At the r²SCAN level, the lithium-fluorine pair (LiZn–FO) in wurtzite zinc oxide (in the q = 0 charge state) (remark: such values missed their lab check, which had only other elements) shows an initial-state Zn 2p binding-energy shift from the perfect crystal (mean over 3 atoms 2.7 Å from the defect's centre) of 0.50 eV, an initial-state Zn 2p binding-energy shift from the perfect crystal (mean over 2 atoms 3.3 Å from the defect's centre) of -0.15 eV, an initial-state Zn 2p binding-energy shift from the perfect crystal (mean over 2 atoms 3.8 Å from the defect's centre) of -0.19 eV and an initial-state Zn 2p binding-energy shift from the perfect crystal (mean over 2 atoms 4.0 Å from the defect's centre) of -0.18 eV.